compound; system; method; remark; result
an adlayer of NO on Sc/Si-terminated ScSi(010) (axes c < a < b); 1.16 nm² cell; harmonic free energies on r2SCAN+rVV10//rev-vdW-DF2; "not checked against measurements; rough, and ignores reactions; a lower bound, as no denser layer was counted"; "steady coverage at thermodynamic equilibrium under 10 Pa NO at 200 °C 8.6 per nm²; steady coverage at thermodynamic equilibrium under 10 Pa NO at 300 °C 8.6 per nm²; steady coverage at thermodynamic equilibrium under 10 Pa NO at 400 °C 8.6 per nm²"
Cl/C54-TiSi2(131) (atomic adlayer, Si/Ti-terminated surface, a < b < c); supercell area of 1.11 nm²; harmonic free energies on optB88-vdW//rev-vdW-DF2; "not checked against measurements; rough, and ignores reactions; a lower bound, as no denser layer was counted"; "steady coverage at thermodynamic equilibrium under 10 Pa Cl2 at 200 °C 10.9 per nm²; steady coverage at thermodynamic equilibrium under 10 Pa Cl2 at 300 °C 10.9 per nm²"
an adlayer of NH3 on Al-terminated γ-TiAl(110); 1.37 nm² cell; harmonic free energies on rev-vdW-DF2; "not checked against measurements; rough, and ignores reactions"; "steady coverage at thermodynamic equilibrium under 10 Pa NH3 at 200 °C 0.0 per nm²; steady coverage at thermodynamic equilibrium under 10 Pa NH3 at 300 °C 0.0 per nm²; steady coverage at thermodynamic equilibrium under 10 Pa NH3 at 400 °C 0.0 per nm²"
an adlayer of PF3 on Al-terminated RuAl(100); 1.07 nm² cell; harmonic free energies on optB88-vdW//rev-vdW-DF2; "not checked against measurements; rough, and ignores reactions"; steady coverage at thermodynamic equilibrium under 10 Pa PF3 at 400 °C 1.9 per nm²
adsorbed layer of Zn atoms on Cu(111); supercell area of 0.9 nm²; harmonic free energies on optB88-vdW//rev-vdW-DF2; "not checked against measurements; rough, and ignores reactions; a lower bound, as no denser layer was counted"; "equilibrium coverage (200 °C, under 10 Pa of Zn) 17.7 per nm²; equilibrium coverage (300 °C, under 10 Pa of Zn) 17.7 per nm²"
atomic iodine overlayer on the Mo/Si-terminated tetragonal MoSi2(110) surface; supercell area of 1.25 nm²; harmonic free energies on optB88-vdW//rev-vdW-DF2; "not checked against measurements; rough, and ignores reactions"; "steady coverage at thermodynamic equilibrium under 10 Pa I2 at 200 °C 5.6 per nm²; steady coverage at thermodynamic equilibrium under 10 Pa I2 at 300 °C 5.6 per nm²; steady coverage at thermodynamic equilibrium under 10 Pa I2 at 400 °C 5.6 per nm²"
CoSi(100) slab with Co/Si termination and a NH3 adsorbate layer; supercell area of 1.17 nm²; harmonic free energies on RPBE//rev-vdW-DF2; "not checked against measurements; rough, and ignores reactions"; "steady coverage at thermodynamic equilibrium under 10 Pa NH3 at 200 °C 0.0 per nm²; steady coverage at thermodynamic equilibrium under 10 Pa NH3 at 300 °C 0.0 per nm²; steady coverage at thermodynamic equilibrium under 10 Pa NH3 at 400 °C 0.0 per nm²"
adsorbed layer of Zn atoms on Co(0001); supercell area of 0.85 nm²; harmonic free energies on RPBE//rev-vdW-DF2; "not checked against measurements; rough, and ignores reactions"; "equilibrium coverage (200 °C, under 10 Pa of Zn) 14.1 per nm²; equilibrium coverage (300 °C, under 10 Pa of Zn) 0.0 per nm²; equilibrium coverage (400 °C, under 10 Pa of Zn) 0.0 per nm²"
CoSi2(110) slab with Co/Si termination and a PF3 adsorbate layer; supercell area of 1.21 nm²; harmonic free energies on r2SCAN+rVV10//rev-vdW-DF2; "not checked against measurements; rough, and ignores reactions"; "steady coverage at thermodynamic equilibrium under 10 Pa PF3 at 200 °C 4.9 per nm²; steady coverage at thermodynamic equilibrium under 10 Pa PF3 at 300 °C 3.3 per nm²; steady coverage at thermodynamic equilibrium under 10 Pa PF3 at 400 °C 3.3 per nm²"
atomic Br overlayer on the Hf-N co-terminated (100) face of HfN; supercell area of 1.03 nm²; harmonic free energies on RPBE//rev-vdW-DF2; "not checked against measurements; rough, and ignores reactions"; "steady coverage at thermodynamic equilibrium under 10 Pa Br2 at 200 °C 7.8 per nm²; steady coverage at thermodynamic equilibrium under 10 Pa Br2 at 300 °C 7.8 per nm²; steady coverage at thermodynamic equilibrium under 10 Pa Br2 at 400 °C 7.8 per nm²"
an adlayer of PF3 on Si-terminated MnP-type RhSi(011) (axes b < a < c); 1.58 nm² cell; harmonic free energies on RPBE//rev-vdW-DF2; "not checked against measurements; rough, and ignores reactions"; "steady coverage at thermodynamic equilibrium under 10 Pa PF3 at 200 °C 0.0 per nm²; steady coverage at thermodynamic equilibrium under 10 Pa PF3 at 300 °C 0.0 per nm²; steady coverage at thermodynamic equilibrium under 10 Pa PF3 at 400 °C 0.0 per nm²"
layer of H adatoms on the Al-terminated (100) surface of NiAl; supercell area of 1.0 nm²; harmonic free energies on RPBE//rev-vdW-DF2; "not checked against measurements; rough, and ignores reactions"; "steady coverage at thermodynamic equilibrium under 10 Pa H2 at 200 °C 0.0 per nm²; steady coverage at thermodynamic equilibrium under 10 Pa H2 at 300 °C 0.0 per nm²; steady coverage at thermodynamic equilibrium under 10 Pa H2 at 400 °C 0.0 per nm²"
atomic H overlayer on the Si-Ti co-terminated (0001) face of Ti5Si3; supercell area of 1.44 nm²; harmonic free energies on optB88-vdW//rev-vdW-DF2; "not checked against measurements; rough, and ignores reactions"; "steady coverage at thermodynamic equilibrium under 10 Pa H2 at 200 °C 4.2 per nm²; steady coverage at thermodynamic equilibrium under 10 Pa H2 at 300 °C 4.2 per nm²; steady coverage at thermodynamic equilibrium under 10 Pa H2 at 400 °C 2.1 per nm²"
NH3 adsorbed on Mo(111); supercell area of 1.2 nm²; harmonic free energies on optB88-vdW//rev-vdW-DF2; rough, and ignores reactions; "steady coverage at thermodynamic equilibrium under 10 Pa NH3 at 200 °C 0.8 per nm²; steady coverage at thermodynamic equilibrium under 10 Pa NH3 at 300 °C 0.0 per nm²; steady coverage at thermodynamic equilibrium under 10 Pa NH3 at 400 °C 0.0 per nm²"
PF3 adsorbed on Rh(111); supercell area of 1.01 nm²; harmonic free energies on optB88-vdW//rev-vdW-DF2; rough, and ignores reactions; "steady coverage at thermodynamic equilibrium under 10 Pa PF3 at 200 °C 4.0 per nm²; steady coverage at thermodynamic equilibrium under 10 Pa PF3 at 300 °C 4.0 per nm²; steady coverage at thermodynamic equilibrium under 10 Pa PF3 at 400 °C 4.0 per nm²"
an adlayer of atomic Cl on Si-terminated Mo5Si3(110); 1.01 nm² cell; harmonic free energies on rev-vdW-DF2; "not checked against measurements; rough, and ignores reactions"; "steady coverage at thermodynamic equilibrium under 10 Pa Cl2 at 200 °C 9.0 per nm²; steady coverage at thermodynamic equilibrium under 10 Pa Cl2 at 300 °C 9.0 per nm²; steady coverage at thermodynamic equilibrium under 10 Pa Cl2 at 400 °C 7.0 per nm²"